Simulation summary

With PBEsol, we obtain for hexagonal close-packed nickel (10-10) (thickness t = 4.2 Å) an E$_{surf}$ of 2.4 J m⁻². In the lab, Ni (Fm-3m) shows a mean surface energy of 2.28 J/m² (crystal-vapor).
With PBE, we obtain for monoclinic ordered Zr$_{0.5}$Ti$_{0.5}$O$_{2}$ (001) (P2$_{1}$) (thickness t = 5.1 Å) an E$_{surf}$ of 2.0 J m⁻².